Calculations on a neutral Si vacancy (next to 3 Ge, 4 Mo, 2 Si and 1 V) in VMo3Ge5Si3 [Pm] (24-atom cell, from the pure elements) with HSE06 (remark: doubtful: it includes the strain energy of another functional's geometry) yield a formation energy E_f of 4.06 eV.

With r²SCAN+SOC, we obtain for the (100) surface of LaZn4 [Cmcm] (6.2 Å film) a work function Φ of 3.77 eV.

With PBEsol, we obtain for the (001) Ti₅Se₄ surface [I4/m, No. 87] (slab thickness = 3.4 Å) (remark: doubtful: the gap is so narrow that the bands may be crossed or inverted) a theoretical smallest direct gap of 0.200 eV.

Calculations on AgIr₂Mg₆ [P3̄m1, No. 164] with HSE12s yield an average DOS within approximately ±0.2 eV of the Fermi level of 0.378 states/eV per atom.